Computed values

2H-CuScO2 in No. 194, (10-10) biaxial strain, ε = +2.4% by PBEsol -> unit cell dimension c 11.55 Å, crystal density 4.526 g/cm³, average distance from each atom to its closest neighbor 1.910 Å, distance from oxygen to the closest atom in its first coordination shell 1.845 Å, longest O–neighbour distance in the first coordination sphere 1.845 Å, strain along the (10-10) plane normal -1.915 % [observed: unstrained CuScO2 (delafossite, 2H, P63/mmc): a = 3.223, c = 11.413 Å]
InLiO2 in No. 141, (100) biaxial strain, ε = +1.2% by PET-OMat-S (machine-learned potential) -> cell volume per atom 12 A^3/atom
Si2GeN4 in No. 11, uniaxial [010] strain of +2% by PBEsol -> directional harmonic mean hole mass ⟨1/mh*⟩⁻¹ 1.067 m_e, energy relative to the unstrained structure 5.916 meV per atom, σ (uniaxial, tension positive) 8.445 GPa
NbZrHfN3 in No. 164, P-3m1 ordering, 33% unlike pairs by SCAN (remark: doubtful: it includes the strain energy of another functional's geometry) -> E − E(P3m1 ordering) -6.423 meV per atom
Al3PAs2 in No. 44 by PET-OMAD-S (machine-learned potential) -> θD from the mean sound velocity 399.2 K
Ga6InAs7 in No. 160, (11-20) biaxial strain, ε = +0.8% by PBEsol -> unit cell dimension c 70.05 Å, crystal density 5.287 g/cm³, average distance from each atom to its closest neighbor 2.473 Å, distance from arsenic to the closest atom in its first coordination shell 2.454 Å, longest As–neighbour distance in the first coordination sphere 2.642 Å, strain along the (11-20) plane normal -0.451 %
MoSeTe in P-6m2, -3% biaxial strain in the (0001) plane by rVV10 -> cell volume per atom 23 A^3/atom
AlMo2Ti in No. 225, lattice parameters set to TiRu2Al values by r2SCAN -> electronic density of states near the Fermi level (within about 0.2 eV) 1.161 states/eV per atom, ⟨vF⟩ 3.777 10⁵ m/s